compound  case  method  intrinsic atomic orbital charge on Ge [e]  mean intrinsic atomic orbital charge per acetate ligand [e]  mean intrinsic atomic orbital charge per hydroxide ligand [e]  intrinsic atomic orbital charge on the most positive H [e]
[Ge(C$_{2}$H$_{3}$O$_{2}$)$_{2}$(OH)$_{4}$]²⁻(aq)  octahedral, singlet, ligand bound by 2 carboxyl O; ligand, in any protonation state: acetate  ωB97M-V/SMD//B3LYP-D4 with no outer waters  1.64  -0.66  -0.58  0.381